SrCaPt3Zn [R3m] (-1.5% uniaxial strain along [1-100]) was studied in MACE-MPA-0 (machine-learned potential), where its energy relative to the unstrained cell equals 1.798 meV/atom and its uniaxial stress, positive in tension equals -1.964 GPa.